{"compound": "SrMgAuSiGe", "space_group": "C2221", "method": "BLYP", "remark": "doubtful: it includes the strain energy of another functional's geometry", "ΔH_mix relative to SrMgAuSi2 (I-4m2) and SrMgAuGe2 (I-4m2) [meV per atom]": -0.650}